Simulation summary

When double perovskite Ba2MgUO6 ((111) plane strained biaxially by +1%) is calculated with r²SCAN, the wavenumber of the lowest-lying optical phonon at the Brillouin zone centre (negative if imaginary) is -37.35 cm-1, the mean electronic dielectric constant ε_∞ is 4.050, the orientationally averaged refractive index in the long-wavelength limit is 2.013 and the birefringence (n_e − n_o) is -0.004.
We ran PBEsol on Pt5NiGe3 [Amm2] (at 3 GPa) and found that its mean atomic volume is 14.5 Å3/atom.
When monoclinic Cu2HgGeSeS2Te [No. 8] is calculated with HSE06, the calculated lowest direct bandgap is 0.769 eV.
When HfSnMo2O10 [P-1] is calculated with PBEsol, the calculated lowest direct bandgap is 2.995 eV.